| compound | system | theory | remark | result |
|---|---|---|---|---|
| gas-phase dissociative electron attachment e⁻ + GeMe3(OSiMe3) → GeMe2(OSiMe3) + CH3⁻ | - | PBE0-D3(BJ)//ωB97X-D3(BJ) | not checked against measurements | reaction threshold energy from thermochemistry at 0 K 3.42 eV |
| amorphous SiN:H containing 20 at.% hydrogen (modeled as Si44N62H26) | reaction Si-H + H2 → Si-H + H2 of one molecule with one Si-H bond, at one 1.48 Å bond picked as typical, with the attacked Si bonded to 1 H and 3 N, and the leaving H to 1 Si, in the product | r²SCAN+rVV10 | the glass is a bond-switching model | Bader charge on Si at the site of attack 2.99 e; Bader charge q of the attacking H from the incoming molecule -0.67 e |
| SiMe3(OMe) adsorbed on bare Ru(0001) | adsorbed without dissociation, 0.99/nm² | r²SCAN+rVV10 | this method missed its lab check | adsorption energy E_ads (negative = exothermic) -1.04 eV |
| amorphous GeS2 | one He atom, at one cell's bottleneck, centred 2.49 Å from the nearest atom of the undisturbed glass, closest contact He to S 2.69 Å | r²SCAN+rVV10 | a learned potential made the glass | length of the diffusive jump over the energy barrier 4.2 Å; maximum displacement of any glass atom between the initial and final states of the hop 0.3 Å; diffusion barrier of that individual hop from its less stable site, with coarser settings 0.09 eV; single-hop migration barrier from the deeper site (coarser settings) 0.24 eV |
| H at an interstitial site in amorphous Ga-Zn oxide (Ga:Zn = 1:5 at. ratio) | 150-atom supercell, sample 7 | HSE06 (relaxed in HSE06) + transition-state theory with r²SCAN prefactors | a learned potential made the glass; the activation energy is too high, to judge by measurements | Arrhenius activation energy of the defect diffusivity (q = +1, 100–400 °C) 1.35 eV; log10 of the diffusion prefactor in cm²/s (charge +1, 100 to 400 °C) -1.0 |
| the gas-phase dissociative ionization e⁻ + CH2(SiMe3)2 → (CH3)3SiCHSi(CH3)3 + H⁺ + 2 e⁻ | parent molecule: bis(trimethylsilyl)methane | CCSD(T)//ωB97X-D3(BJ) | not checked against measurements | reaction threshold energy from thermochemistry at 0 K 17.79 eV |
| TiN (100), bare | reaction Ru(tmm)(CO)3 → Ru(tmm)(CO)2* + CO* (Ru(tmm)(CO)3 = tricarbonyl(trimethylenemethane)ruthenium) at a full inhibitor layer of pyridine (bound by pyridine → C5H4N* + ½ H2; 4.5 per nm²), less one molecule per cell,, 10 Pa gas pressure, 1.78 nm² cell | transition-state theory on optB88-vdW//r²SCAN+rVV10 | not checked against measurements; the product can fall back, so it assumes a further step that takes 1 s; with estimated vibrations | log10(net TOF / s⁻¹) at 150 °C, without competing reactions -16.8; log10(net TOF / s⁻¹) at 250 °C, without competing reactions -15.2; log10(net TOF / s⁻¹) at 350 °C, without competing reactions -14.9 |
| amorphous HfO2 surface with an OH density of 6.7 nm⁻² | reaction [C4H9S]* + HfCp(NMe2)3 → NMe2* + [C4H9S]Hf(C5H5)(NMe2)2 (HfCp(NMe2)3 = (cyclopentadienyl)tris(dimethylamido)hafnium) at a full inhibitor layer of butanethiol (bound by BuSH + OH* → C4H9S* + H2O; 3.3 per nm²), less one molecule per cell,, simulation cell cross-section 1.19 nm² | r²SCAN+rVV10 | not checked against measurements; from a constrained structure, not a true saddle; one patch of a glass that a learned potential made; the constraint may raise the top; the products lie above the transition state | apparent barrier (transition state vs. separated reactants) 0.51 eV |